r2SCAN gives Y5Bi (space group Cmmm) an electrons per atom (filled shells, Y 4d) of 2.1, a band centre from the Fermi level (filled shells, Y 4d) of -1.13 eV, an electrons per atom (filled shells, Bi 6s) of 1.6, a band centre from the Fermi level (filled shells, Bi 6s) of -11.38 eV, an electrons per atom (filled shells, Bi 6p) of 3.8 and a band centre from the Fermi level (filled shells, Bi 6p) of -3.14 eV. r2SCAN+U gives Ba2CaAg2CuF14 (space group C2/c) an electrons per atom (filled shells, F 2p) of 5.7 and a band centre from the valence band top (filled shells, F 2p) of -2.51 eV. r2SCAN gives barium tin oxide (BaSnO3) (space group R-3m) an electrons per atom (filled shells, Ba 5p) of 5.9, a band centre from the valence band top (filled shells, Ba 5p) of -10.90 eV, an electrons per atom (filled shells, Sn 5s) of 0.6, a band centre from the valence band top (filled shells, Sn 5s) of -6.09 eV, an electrons per atom (filled shells, Sn 5p) of 0.9 and a band centre from the valence band top (filled shells, Sn 5p) of -3.45 eV. r2SCAN predicts that TaGaAl (space group Cmcm) has an electrons per atom (filled shells, Ta 5d) of 4.2, a band centre from the Fermi level (filled shells, Ta 5d) of -2.36 eV, an electrons per atom (filled shells, Ga 4s) of 1.0, a band centre from the Fermi level (filled shells, Ga 4s) of -7.01 eV, an electrons per atom (filled shells, Ga 4p) of 2.2 and a band centre from the Fermi level (filled shells, Ga 4p) of -3.81 eV.